Calculated properties

The reaction Zr-O + NH3 → Zr-NH2 + H-O of one molecule with one Zr-O bond in amorphous ZrO2 (at one 2.18 Å bond picked for a low product, with the attacked Zr bonded to 6 O, and the leaving O to 4 Zr at angles of 100°, 103° and 106° to the bond) was studied in r2SCAN on r2SCAN+rVV10 geometries (remark: barely checked against measurements; a learned potential made the glass; other bonds change too; probably about 0.2 eV too low, to judge by coupled cluster on molecules; the search is unsure in glasses with a metal; the attacked bond doesn't fully break), where its relative TS energy ΔETS (w.r.t. the gas-phase reactant and guest-free glass) equals 1.98 eV and its transition-state energy above the molecule's lowest state beside the bond equals 1.75 eV. The reaction aniline → NHPh* + H* (by N-H scission, opening one of the surface's Si-Ge bonds) on Si0.5Ge0.5(100), with OH on each dimer's Si and H on its Ge, on alternate sides of the row (cell footprint 1.22 nm²) was studied in ωB97M-V//r2SCAN+rVV10 (remark: r2SCAN+rVV10 missed its lab check on barriers; a higher saddle may lie on the way; one random arrangement of the alloy), where its activation barrier relative to the adsorbed state equals 0.90 eV and its apparent barrier (transition state vs. separated reactants) equals 0.11 eV. Within ωB97M-V//ωB97X-D3(BJ), gaseous RhBr(CO)2⁺ (cation of: bromodicarbonylrhodium) is found to have a spin multiplicity of the lowest electronic state of 2. Within rev-vdW-DF2, the reaction Rh(acac)(CO)2* → Rh(CO)2* + acac* on Al/Rh-terminated RhAl(110) (acac: acetylacetonate) (remark: the barrier may be too low, as DFT didn't follow the whole path) is found to have a transition-state Rh–C bond length for the bond being broken of 3.02 angstrom, a modulus of the imaginary harmonic frequency of the transition structure on a rigid slab of 44 cm⁻¹, a net adsorbate charge at the transition state from Bader analysis of -1.73 e and a ZPVE correction to the forward barrier height of 0.00 eV. The point defect H_i in aluminum arsenide (AlAs) (net charge -1 per defect, number density 1 x 10^20/cm^3, scattering by free charge carriers excluded) was studied in PBEsol (partly with r2SCAN force constants) + T-matrix and Boltzmann transport (remark: the same calculation in r2SCAN missed its lab check on dopants that give free carriers; the defect's scattering is probably a little low), where its κL (300 K, boundary MFP 20 nm) equals 6.08 W/(m·K), its κL (300 K, boundary MFP 100 nm) equals 12.1 W/(m·K) and its κL (300 K, boundary MFP 1000 nm) equals 21.2 W/(m·K). Within HSE06 on r2SCAN geometries, an O atom (bonded to 2 In and 1 Zn; 3.57 Å from the defect) at interstitial H (charge -1; as a hydroxyl; nearest metals Ga at 2.5 Å, Zn at 2.6 Å, Ga at 2.6 Å, In at 2.8 Å and Ga at 3.0 Å) in a-InGaZnO4 obtained at a quenching rate of 270 K ps⁻¹ (remark: such values missed their lab check; a learned potential made the glass; metals trap two of the electrons, and in HSE06 such forms are almost never as stable as charge +1; includes a lasting rearrangement of the glass) is found to have a ¹⁷O QCC (C_Q) of 6.16 MHz. an O vacancy with added 2 H near the interface of HfO2 on Si(001) (0.3 Å into the amorphous HfO2 from interface 1, the upper (001) face of Si against HfO2) was studied in TASK (remark: one site in one model; one charge is only metastable; the same calculation in HSE06 missed its lab check), where its thermodynamic transition level ε(+1/0) relative to the Si valence band maximum equals -1.52 eV. Within DFT (LDA), the 8-formula-unit anatase TiO2 cell containing 1 substitutional La_Ti and 1 interstitial H_i (stress-free P1 structure, lowest-energy arrangement identified, parent anatase axes, a ≤ b) (remark: not checked against measurements; the cell is polar, so this may be a frozen ferroelectric's response; includes local shifts around the defects) is found to have a point-charge polarization with formal ionic charges of 7.5 μC/cm2.